## NiInSb2 (I-42d), (110) surface plane, spin-unpolarized
r2SCAN+rVV10 results
work function Φ: 4.43 eV

## ScTi5N3 (Pmn21), (310) surface plane
r²SCAN results
work function Φ: 2.93 eV

## K2Au (P63/mmc), (0001) surface plane
r2SCAN+rVV10 results
work function Φ: 2.58 eV

## Mo2C (Pnnm), (111) surface plane
r²SCAN results
work function Φ: 4.81 eV
experiment: Mo2C (phase not stated): work function 4.74 eV

## Ta3AlC (Cmcm), (130) surface plane
r²SCAN results
work function Φ: 4.55 eV

## La2RuPdGe2 (P-4m2), (001) surface plane
r²SCAN results
work function Φ: 2.17 eV

## α-ThSi2-type LaSi2 (I41/amd), (112) surface plane
r²SCAN results
work function Φ: 3.69 eV

## In4PbBi3 (I4/mcm), (103) surface plane
r2SCAN+rVV10 results
work function Φ: 4.15 eV

## Zr5Pt2In4 (Pnnm), (301) surface plane
r²SCAN results
work function Φ: 4.10 eV

## ThRu2Be2 (Fddd), (111) surface plane
r²SCAN results
work function Φ: 3.50 eV

## CoNi2Al3Si4 (I4/mmm), (211) surface plane, spin-unpolarized
r²SCAN results
work function Φ: 4.45 eV

## Ni3Ru2Al6 (Immm), (011) surface plane, spin-unpolarized
LDA results
work function Φ: 4.20 eV